Computed values

[r2SCAN+rVV10 with HSE06 band edges] cubic Rb2SnCl6(110) with a cubic Ag(110) overlayer (remark: this method failed a lab check: a barrier's change between two metals on one substrate): Schottky barrier to the conduction band = 0.103 eV, Schottky barrier to the valence band = 3.67 eV
[r2SCAN+rVV10] cubic YPtSb(100)/monoclinic TaON(11-1) interface: work per unit area to separate the interface into two free surfaces = 1.27 J/m2, minimum distance across the interface d_min = 2.10 Å, interface dipole potential step ΔV = -0.372 eV
[r2SCAN+rVV10 with HSE06 band edges] rhombohedral BaTiO3(11-20)/tetragonal CaCrO4(101) heterointerface, coincidence cell 2: valence band offset E_v(film) − E_v(substrate) = 1.86 eV, conduction band offset E_c(film) − E_c(substrate) = 1.97 eV
[DFT-r2SCAN] Zn3TeSe2 (space group Cc, #9): bulk modulus B_0 = 59 GPa
[r2SCAN+rVV10 with HSE06 band edges] tetragonal ScPO4(100)/orthorhombic Ca3AsN(110) heterointerface: valence band offset E_v(film) − E_v(substrate) = -5.47 eV, conduction band offset E_c(film) − E_c(substrate) = -0.388 eV
[r2SCAN+rVV10] R-3m KYS2(10-14) on Fm-3m PbS(100): work per unit area to separate the interface into two free surfaces = 0.889 J/m2, minimum distance across the interface d_min = 2.79 Å, interface dipole potential step ΔV = -0.622 eV
[r2SCAN+rVV10] tetragonal LaOF(100)/cubic HfO2(110) interface: work per unit area to separate the interface into two free surfaces = 1.43 J/m2, minimum distance across the interface d_min = 2.10 Å, interface dipole potential step ΔV = -1.58 eV
[r2SCAN+rVV10 with HSE06 band edges] Ibam SiSe2(010) on P21/c As2Se3(010): valence band offset E_v(film) − E_v(substrate) = -0.661 eV, conduction band offset E_c(film) − E_c(substrate) = 0.0307 eV
[r2SCAN+rVV10] tetragonal Mn2Au(110)/cubic SrPd2(111) interface: work per unit area to separate the interface into two free surfaces = 2.12 J/m2, minimum distance across the interface d_min = 2.66 Å, contact potential difference Φ(film) − Φ(substrate) = 1.74 eV
[r2SCAN+rVV10 with HSE06 band edges] HfO2(001) [Pbca] with a hexagonal Hf(10-10) overlayer (remark: this method failed a lab check: a barrier's change between two metals on one substrate): Schottky barrier to the conduction band = 1.35 eV, Schottky barrier to the valence band = 4.66 eV; vs expt.: Hf on HfO2: Schottky barrier for electrons = 2.15 eV (passive film grown on the metal, in electrolyte, internal photoemission)
[r2SCAN+rVV10 with HSE06 band edges] 1L-WTe2/1L-MoS2: conduction band offset E_c(top layer) − E_c(bottom layer) = 0.517 eV
[r2SCAN+rVV10 with HSE06 band edges] P-6m2 InSe(0001) on C2/c SrAl4O7(110), fit 2: valence band offset E_v(film) − E_v(substrate) = 0.904 eV, conduction band offset E_c(film) − E_c(substrate) = -3.59 eV
[DFT-r2SCAN] MAX-phase AlTi2N: V/N = 13.1 Å³/atom
[r2SCAN+rVV10] Pnma PdSi(101) on Pnma Ni3B(010): work per unit area to separate the interface into two free surfaces = 4.07 J/m2, minimum distance across the interface d_min = 2.14 Å, contact potential difference Φ(film) − Φ(substrate) = -0.0745 eV
[HSE06 with r2SCAN's spin-orbit shift] 1L-W0.25Mo0.75Te2/1L-ZrNCl: theoretical band gap E_g of the bottom layer = 2.88 eV, theoretical band gap E_g of the top layer = 1.33 eV
[r2SCAN+rVV10] hexagonal Ti(0001)/tetragonal WSi2(110) interface: work per unit area to separate the interface into two free surfaces = 4.89 J/m2, minimum distance across the interface d_min = 2.44 Å, contact potential difference Φ(film) − Φ(substrate) = 0.341 eV
[r2SCAN+rVV10] PdTe2–PtTe2 monolayer interface: rigid work of separation = 0.435 J/m2, sheet-to-surface distance = 2.86 Å, contact work function = 4.83 eV, VL shift on addition of the two-dimensional layer = -0.318 eV
[HSE06 with r2SCAN's spin-orbit shift] 1L-SnSe2/1L-PtS2: theoretical band gap E_g of the bottom layer = 2.62 eV, theoretical band gap E_g of the top layer = 1.45 eV
[r2SCAN+rVV10 with HSE06 band edges] F-43m GaN(110) on Pnma MoO3(100): valence band offset E_v(film) − E_v(substrate) = 2.11 eV, conduction band offset E_c(film) − E_c(substrate) = 1.91 eV
[r2SCAN+rVV10] tetragonal Sn(110)/tetragonal MoSi2(101) interface: work per unit area to separate the interface into two free surfaces = 2.07 J/m2, minimum distance across the interface d_min = 2.78 Å, contact potential difference Φ(film) − Φ(substrate) = -0.586 eV
[r2SCAN+rVV10 with HSE06 band edges] rhombohedral TeO3(0001)/hexagonal WSe2(0001) heterointerface: valence band offset E_v(film) − E_v(substrate) = -3.19 eV, conduction band offset E_c(film) − E_c(substrate) = -1.46 eV
[r2SCAN+rVV10] cubic Pt(111)/cubic V3Sb(110) interface, coincidence cell 2: work per unit area to separate the interface into two free surfaces = 6.51 J/m2, minimum distance across the interface d_min = 2.49 Å, contact potential difference Φ(film) − Φ(substrate) = 2.00 eV
[r2SCAN+rVV10] monoclinic Sr2B2O5(001)/cubic AlSb(110) interface: work per unit area to separate the interface into two free surfaces = 0.716 J/m2, minimum distance across the interface d_min = 1.81 Å, interface dipole potential step ΔV = -2.04 eV
[r2SCAN+rVV10 with HSE06 band edges] Fe(110) on top of ZnO(10−10): Schottky barrier to the conduction band = -0.0826 eV
[r2SCAN+rVV10] P42/nmc ZrO2(001) on Pca21 HfO2(100): work per unit area to separate the interface into two free surfaces = 3.49 J/m2, minimum distance across the interface d_min = 2.13 Å, interface dipole potential step ΔV = -0.103 eV
[r2SCAN+rVV10 with HSE06 band edges] cubic Rb2PtCl6(111)/hexagonal MoSe2(0001) heterointerface: valence band offset E_v(film) − E_v(substrate) = -2.03 eV, conduction band offset E_c(film) − E_c(substrate) = -0.419 eV
[r2SCAN+rVV10] P-6m2 NbN(10-10) on Pm-3m SrMg(100), fit 3: work per unit area to separate the interface into two free surfaces = 1.87 J/m2, minimum distance across the interface d_min = 2.73 Å, contact potential difference Φ(film) − Φ(substrate) = 2.68 eV
[r2SCAN+rVV10 with HSE06 band edges] orthorhombic Ca2Si(001)/cubic TbN(100) heterointerface (remark: 4f levels left out): valence band offset E_v(film) − E_v(substrate) = 0.722 eV, conduction band offset E_c(film) − E_c(substrate) = 0.669 eV
[r2SCAN+rVV10 with HSE06 band edges] rhombohedral TlSbTe2(01-12)/cubic InP(110) heterointerface: valence band offset E_v(film) − E_v(substrate) = 0.938 eV, conduction band offset E_c(film) − E_c(substrate) = -0.333 eV
[r2SCAN+rVV10] rhombohedral GeTe(11-20)/tetragonal CdSnAs2(110) interface: work per unit area to separate the interface into two free surfaces = 0.837 J/m2, minimum distance across the interface d_min = 2.59 Å, interface dipole potential step ΔV = 0.183 eV
[DFT-r2SCAN] Ti4N (space group Cmmm, #65): formation enthalpy = -0.84 eV/atom
[DFT-r2SCAN] Ti8N5 (space group P-4m2, #115): magnetization M = 0.00 μB per atom